DFT results

| compound | symmetry | system | functional | remark | surface energy per unit area [J/m^2] |
|---|---|---|---|---|---|
| Cs4RhO4 | No. 87 | (100) face, 12.9 Å film | r²SCAN+D3(BJ) | not the ground state | 0.48 |
| Fe3As | No. 194 | (10-10) face, 13.0 Å film | PBEsol+SOC | - | 1.14 |
| Pb2CdSTe2 | No. 164 | (11-20) face, 6.5 Å film | PET-MAD-S 1.6 (machine-learned potential) | - | 0.36 |
| CoCu | R-3m | (10-11) surface, 6.4 Å film | HSE | doubtful: it includes the strain energy of another functional's geometry | 1.66 |
| BaAg2GaSn | No. 129 | (100) face, 11.8 Å film | HSE | doubtful: it includes the strain energy of another functional's geometry | 0.69 |
| Sc2Rh6B | No. 225 | (111) face, 18.3 Å film | HSEsol | doubtful: it includes the strain energy of another functional's geometry | 2.47 |
| Li2NiO3 | No. 12 | (010) face, 4.2 Å film | r²SCAN | doubtful: it includes the strain energy of another functional's geometry | 2.42 |
| CdHg2SeTe2 | No. 44 | (100) face, 4.5 Å film | HSE | doubtful: it includes the strain energy of another functional's geometry | 0.13 |
| Mn4RhCo3 | I4/mmm | (100) surface, 8.1 Å film | HSE | doubtful: it includes the strain energy of another functional's geometry | 1.28 |
| MgCdZn3Te5 | Imm2 | (010) surface, 8.8 Å film | PET-MAD-S 1.6 (machine-learned potential) | - | 0.34 |
| Ag2GeS3 | No. 44 | (100) face, 7.6 Å film | HSE | - | 0.17 |
| CoCu4 | No. 166 | (10-11) face, 8.6 Å film | GGA-PBEsol | - | 2.08 |
| V2Ni3 | Cmcm | (001) surface, 4.1 Å film | MEAM (force field) | - | 2.03 |
| HgZn4S3Se2 | No. 44 | (100) face, 5.9 Å film | r²SCAN | - | 0.46 |
| Au6In3Sb2 | No. 14 | (010) face, 11.3 Å film | TM | doubtful: it includes the strain energy of another functional's geometry | 0.63 |
| La2RuZn4 | No. 129 | (100) face, 3.5 Å film | PET-OMat-S (machine-learned potential) | - | 1.02 |
| Cd4HgS4Se | No. 44 | (100) face, 8.3 Å film | TM | doubtful: it includes the strain energy of another functional's geometry | 0.39 |
| V8AlGe2 | C2/m | (001) surface, 16.8 Å film | r²SCAN+D3(BJ)-ATM | doubtful: it includes the strain energy of another functional's geometry | 2.88 |
| MgRhNiIn | No. 216 | (110) face, 8.8 Å film | r²SCAN | - | 1.37 |
| Rb2TcCl2I4 | C2/m | (110) surface, 12.2 Å film | GGA-PBEsol | - | 0.06 |
| Mg6PtAg2 | No. 164 | (10-10) face, 16.2 Å film | GGA-PBEsol | doubtful: the cells may differ in a second way, such as a distortion that only some of them made, so their differences needn't come from the stated change | 0.98 |
| Ga2Al3P5 | No. 5 | (100) face, 17.3 Å film | DFT-LDA | doubtful: it includes the strain energy of another functional's geometry | 1.64 |
| Y3CuO | No. 63 | (100) face, 7.1 Å film | r²SCAN | - | 1.20 |
| V3SiC | No. 63 | (110) face, 5.8 Å film | PET-MAD-S 1.6 (machine-learned potential) | - | 2.99 |
| CoPtCu2 | No. 139 | (100) face, 7.3 Å film | PET-OMat-S (machine-learned potential) | - | 1.83 |
| Sr5Mg | No. 155 | (10-10) face, 4.0 Å film | GGA-PBEsol | - | 0.43 |
| Zr3Ta2C5 | C2/m | (100) surface, 14.0 Å film | TM | doubtful: it includes the strain energy of another functional's geometry | 4.40 |
| ZrBi | P4/nmm | (001) surface, 12.6 Å film | r²SCAN | - | 0.18 |
| Sr2Cu | No. 139 | (100) face, 9.5 Å film | r²SCAN | - | 0.64 |
| InSeO3F | No. 2 | (001) face, 6.5 Å film | SevenNet-l3i5 (machine-learned potential) | - | 0.21 |
| Mg4ScSe5 | I4/mmm | (100) surface, 5.8 Å film | PET-MAD-S 1.6 (machine-learned potential) | - | 0.99 |
| La2NiAgZn | P21/m | (010) surface, 9.0 Å film | PET-OMat-S (machine-learned potential) | - | 0.85 |